DFT results

Formula; Symmetry; System; Functional; Remark; Result
(10-11) Ag2Cu2In surface; R-3m; slab thickness = 10.0 Å; r²SCAN; -; average DOS within approximately ±0.2 eV of the Fermi level 0.280 states/eV per atom
AlSiO3; P-31m; -; Hartree-Fock; -; calculated band gap Eg 14.53 eV
(10-10) Nb2ZnAl3 surface; P63/mmc; slab thickness = 13.3 Å; MS1; doubtful: it includes the strain energy of another functional's geometry; E_surf 1.92 J/m²
ordered Hf0.8Zr0.2S1.8Se0.2; P3m1; neutral V_Hf center (site 2 of 4), 60-atom host supercell, chemical potentials taken from the elemental phases; GGA-PBEsol; doubtful: it includes the strain energy of another functional's geometry; defect formation energy 6.30 eV
ordered InP0.5As0.375Sb0.125; P3m1; neutral V_P center (site 3 of 4), 48-atom host supercell, chemical potentials taken from the elemental phases; N12; doubtful: it includes the strain energy of another functional's geometry; defect formation energy 2.51 eV
AcLaS4; Cm; (010) surface, 10.3 Å film; HISS+SOC; -; IP 5.66 eV
HfCoSi; Pnma; Cd_Hf center, 1 of 8 replaced; r2SCAN-L; doubtful: it includes the strain energy of another functional's geometry; substitutional energy 2.78 eV
BaCaPtAl; R3m; La substituting for Ba, 1 in 7; MS1; doubtful: it includes the strain energy of another functional's geometry; substitutional energy -0.29 eV
CdMn2Br6; C2/m; two-dimensional crystal, 1-layer; r2SCAN+rVV10; -; magnetic moment per atom 1.11 μB/atom
Zn3Hg2Se2Te3; Imm2; -; MACE-MPA-0 (machine-learned potential); -; "speed of sound (shear waves, polycrystal) 1.656 km/s; ΘD (elastic) 177.9 K"
ordered Sc4Te1.5S2.5Se; P1; -; MACE-MPA-0 (machine-learned potential); -; "shear modulus (VRH average) 37.12 GPa; Hill Young's modulus EH 90.98 GPa; highest Γ-point phonon frequency of the simulation cell 283.1 cm-1; ΔH_mix relative to Sc4Te4Se (C2/m) and Sc4S4Se (C2/m) 32.10 meV per atom; Poisson's ratio (Hill) 0.226; vL (polycrystal) 4.900 km/s"
Ca2CuO3; Immm; Li_Cu center, 1 of 5 replaced; GGA-PBEsol; -; average DOS within approximately ±0.4 eV of the Fermi level 0.117 states/eV per atom
CsMnO6At; P312; neutral O vacancy, 27-atom cell; GGA-PBEsol; -; calculated HOMO-LUMO gap 0.176 eV
(11-20) RbCrSe2 surface; R-3m; slab thickness = 7.6 Å; HISS; -; highest spin moment of any atom 3.333 Bohr magnetons
Pt5Cu3; R-3m; Pd_Pt center (site 2 of 3), 20% Pd doping; BEEF-vdW; -; average DOS within approximately ±0.4 eV of the Fermi level 0.767 states/eV per atom
CaLa2Se4; P2/m; Bi_Ca center, 1 of 4 replaced; r²SCAN; -; "a-axis lattice constant 7.179 Å; b 4.385 Å; c-axis length 7.477 Å; average nearest-neighbor distance at the 6-coordinate dopant site 3.034 Å; volumetric strain based on volume per atom -0.488 %"
Sc8C2O; C2/m; -; r²SCAN; -; average DOS within approximately ±0.4 eV of the Fermi level 0.983 states/eV per atom
ErPd2Si2; I4/mmm; -; HSE; -; calculated band gap Eg 0.00 eV
ScGa2AlO6; C2/c; (001) surface, 10.3 Å film; r2SCAN+rVV10; -; E_surf 1.73 J/m²
ScCoP; Pnma; (010) surface, 3.7 Å film; r²SCAN; -; E_surf 2.00 J/m²
2H-YCuO2; P63/mmc; Ta_Y center, 12.5% Ta doping; AM05; doubtful; "net spin magnetic moment per cell 0.192 Bohr magnetons; highest spin moment of any atom 0.252 Bohr magnetons"
(0001) Fe4Co3 surface; R-3m; slab thickness = 17.0 Å; HSE; doubtful: it includes the strain energy of another functional's geometry; E_surf 2.39 J/m²
CaWO4; I41/a; Mn substituting for Ca, 12.5% Mn; r²SCAN; -; "net spin magnetic moment per cell 5 Bohr magnetons; highest spin moment of any atom 4.551 Bohr magnetons"
CdZnS2; Cm; (010) surface, 5.9 Å film; HSE; -; calculated band gap Eg 3.03 eV